First-principles data

CaIrLaZn (Amm2), -2.25% uniaxial strain parallel to [001]
functional: TM
N(E) within ~0.2 eV of EF: 0.657 states/eV per atom
average vF: 3.638 10⁵ m/s